Calculated properties

m-ZrO2 (space group P21/c) with substitutional Ta at 3.12% of cation sites and N at 1.56% of anion sites, fully relaxed, single Zr31TaO63N SQS by r²SCAN+rVV10 => mean Z* of Ta 6.09 e, mean Z* of Zr 5.32 e, mean Z* of O -2.66 e, mean Z* of N -3.25 e